rhombohedral GeSi8C (No. 160) by DFT-LDA => volume 17.8 Å³ per atom
tetragonal ScPt6Bi (No. 123) by AM05 => density of states within about 0.2 eV of the Fermi level 0.465 states/eV per atom
triclinic C4H12P10S8 (No. 2) by rVV10 => volume 16.5 Å³ per atom
orthorhombic Ca3Co3PbSn2 (No. 44) by DFT (PBE) => formation energy -0.19 eV per atom
ZnTiH6 (R-3m) by DFT (PBEsol) => formation energy 0.19 eV per atom
orthorhombic Sr2Cr3O5 (No. 65) by PET-OMat-S (machine-learned potential) => lowest optical phonon at the zone centre (negative if imaginary) 59.48 cm⁻¹
Ag2CuIn2 (I4mm) by r2SCAN meta-GGA => lattice constant a 3.408 Å, lattice constant c 16.19 Å, density 8.988 g/cm³, mean distance to the nearest neighbour 2.807 Å
hexagonal Sc2AsTe (No. 194) by r2SCAN meta-GGA => elastic constant C33 142.0 GPa, elastic constant C44 67.97 GPa, Poisson's ratio (Hill average) 0.224, longitudinal speed of sound in a polycrystal 5.352 km/s, transverse speed of sound in a polycrystal 3.191 km/s, elastic Debye temperature 370.7 K
trigonal Nb4W2Ta3 (No. 164) by BEEF-vdW => formation energy -0.01 eV per atom
MoWB (P4/mbm) by DFT-LDA => calculated band gap 0.00 eV
monoclinic BaCuBiS3 (No. 11) by TASK => calculated smallest direct gap 1.570 eV
trigonal SrCaNI (No. 164) by DFT (PBEsol) (remark: without LO-TO splitting) => highest zone-center phonon 437 cm⁻¹
monoclinic Ge2Te5 (No. 12) by DFT (PBEsol) => volume 29.6 Å³ per atom
triclinic Cs4SrCaMg2Bi4 (No. 1) by DFT (PBEsol) => formation energy -0.62 eV per atom
monoclinic Cu2Ga2SeTe3 (No. 8) by r2SCAN meta-GGA => density 5.812 g/cm³, mean distance to the nearest neighbour 2.494 Å, lattice constant a 11.80 Å, lattice constant b 8.417 Å, lattice constant c 8.380 Å, β of the conventional cell 90.27 °
B2PAs (I-42d), +1.6% uniaxial strain along [001] by TASK => calculated smallest direct gap 1.823 eV
tetragonal Sr2PtIn3Ga4 (No. 115) by DFT (PBEsol) => volume 22.8 Å³ per atom
tetragonal Rh4AuCd3 (No. 123) by PET-OMat-S (machine-learned potential) => volume 16.7 Å³ per atom
monoclinic Au6Sn5 (No. 12) by MACE-MPA-0 (machine-learned potential) (remark: without LO-TO splitting) => highest zone-center phonon 139 cm⁻¹
tetragonal Nb2Mo2AgCu3 (No. 99) by DFT (PBEsol) => density of states within about 0.2 eV of the Fermi level 0.782 states/eV per atom
tetragonal AgScTe2 (No. 122) by SevenNet-l3i5 (machine-learned potential) => volume 34.9 Å³ per atom
HfZr7 (Immm), -1.2% biaxial strain in the (100) plane by DFT (PBEsol) => volume 21.8 Å³ per atom
ZnInSbSe (R3m) by DFT (PBEsol) (remark: without LO-TO splitting) => highest zone-center phonon 195 cm⁻¹
rhombohedral Y4PdCu2Zn (No. 166) by HSE06 hybrid DFT => density of states within about 0.2 eV of the Fermi level 0.446 states/eV per atom, shear modulus (Hill average) 36.06 GPa, Young's modulus (Hill average) 92.61 GPa, elastic constant C11 118.9 GPa, elastic constant C12 48.93 GPa, elastic constant C13 46.06 GPa